Task: estimate the HSE06 result for a tungsten-on-hafnium substitution in HfO2 (hafnium oxide) (Pca21, #29) (charge -1, spin 3/2, about C1 symmetry, nucleus: Hf with 7 O at 2.04 to 2.23 Å, 3.41 Å from the atom with the most spin) (remark: the electron may be partly the host's own).
Answer: Voronoi spin population of the atom 0.006 electrons and atomic d spin population ρ_d (PAW sphere) 0.005 electrons

Task: estimate the HSE06 result for a fluorine interstitial defect adjacent to a vanadium-on-silicon substitution in 4H-SiC (P63mc, #186) (4H polytype, charge -2, spin 1, on the hexagonal site of Si, about Cs symmetry, nucleus: Si with 4 C at 1.84 to 1.89 Å, 3.08 Å from the atom with the most spin, mean of 3 alike).
Answer: Voronoi spin population of the atom 0.010 electrons, local s-channel spin population (PAW-sphere projection) 0.003 electrons and net p-electron spin within the atom's projector augmented-wave sphere 0.004 electrons

Task: estimate the DD-PBE0 on HSE06 geometries result for the platinum–bismuth complex (Pt_Si–Bi_Si) in diamond cubic Si (Fd-3m, #227) (charge 0, spin 1/2, about Cs symmetry, nucleus: Bi with 3 Si at 2.62 to 2.63 Å and 1 Pt at 2.65 Å, part of the defect, 2.65 Å from the atom with the most spin) (remark: the ground state is unsure).
Answer: Voronoi spin population of the atom 0.128 electrons

Q: What does HSE06 give for the fluorine–chlorine complex (F_O–Cl_O) in monoclinic ZrO2 (charge +1, spin 1/2, on the O site with 3 Zr at a mean 2.09 Å and the O site with 3 Zr at a mean 2.09 Å, about C1 symmetry, nucleus: F with 3 Zr at 2.17 to 2.30 Å, part of the defect, 2.3 Å from the atom with the most spin)?
A: The Voronoi spin population of the atom is 0.038 electrons and the net p-electron spin within the atom's projector augmented-wave sphere is 0.004 electrons.

Q: What does DD-PBE0 on HSE06 geometries give for the yttrium–fluorine complex (Y_Hf–F_O) in HfZrO4 (hafnium zirconium oxide) (Pc, #7) (polar orthorhombic phase, Hf and Zr in alternate (001) planes, charge -1, spin 1/2, on the O site with 1 Hf and 2 Zr at a mean 2.11 Å, about C1 symmetry, nucleus: Zr with 7 O at 2.07 to 2.21 Å, 3.31 Å from the atom with the most spin) (remark: this charge is never the stable one)?
A: The Voronoi spin population of the atom is 0.103 electrons.